GaSi5 [P-3m1]
functional: r2SCAN
D_calc: 2.89 g/cm³
formation energy with respect to competing phases: 25 meV atom⁻¹
cohesive energy: 4.34 eV atom⁻¹
total DOS at the Fermi energy: 0.05 per eV per atom